First-principles data

Q: What does DFT-r2SCAN give for the (10-10) Al3Tc3Zr2Sc4 surface (P-3m1)?
A: The surface energy σ is 1.96 J m-2.

Task: estimate the DFT-r2SCAN result for the (0001) TaKO2F surface (P3_121) (remark: perhaps lowered by a distortion).
Answer: surface energy σ 0.77 J m-2

Task: estimate the DFT-r2SCAN result for the (211) RhFe3 surface (Fm-3m).
Answer: surface energy σ 2.56 J m-2

Q: What does DFT-r2SCAN give for the (010) LuYO4 surface (Cm)?
A: The surface energy σ is 1.53 J m-2.

Q: What does DFT-r2SCAN give for the (211) fcc Ag surface?
A: The surface energy σ is 1.04 J m-2.
When Ag (Fm-3m) is measured, the mean surface energy is 1.13 J/m² (solid-vapor interface).

Task: estimate the DFT-r2SCAN result for the (211) PtGe2 surface (Fm-3m).
Answer: surface energy σ 0.82 J m-2

Task: estimate the DFT-r2SCAN result for the (100) Ga2Pd2O7 surface (C2/m).
Answer: surface energy σ 0.47 J m-2

Task: estimate the r2SCAN+rVV10 result for the (-111) surface of C10H17 (P-1).
Answer: surface energy σ 0.09 J m-2

Task: estimate the DFT-r2SCAN result for the (0001) Ga3In2O7 surface (P6_3/mmc).
Answer: surface energy σ 0.14 J m-2

Task: estimate the r2SCAN+rVV10 result for the (101) NOBF4 surface (P2_12_12_1).
Answer: surface energy σ 0.25 J m-2

Task: estimate the DFT-r2SCAN result for the (11-20) Y2S3 surface (P6_3/m) (remark: may be polar).
Answer: surface energy σ 0.59 J m-2

Q: What does DFT-r2SCAN give for the (10-13) Zr2CaN3 surface (P-3m1)?
A: The surface energy σ is 1.53 J m-2.

Q: What does r2SCAN+D4 give for the (02-21) Mo6W surface (R-3m)?
A: The surface energy σ is 3.60 J m-2.

Task: estimate the DFT-r2SCAN result for the (11-2) IrScY2S6 surface (P2_1/c).
Answer: surface energy σ 0.84 J m-2

Q: What does r2SCAN+rVV10 give for the (100) SnCo2Zr2Te surface (P-4m2) (spin polarization neglected) (remark: may be polar)?
A: The surface energy σ is 2.05 J m-2.

Q: What does DFT-r2SCAN give for the (110) GaNi8Co7 surface (Cmmm)?
A: The surface energy σ is 1.92 J m-2.